{"formula": "FePd2Ge3", "sg": "Pnma", "xc": "PBEsol", "mean atomic volume [Å^3/atom]": 14.7}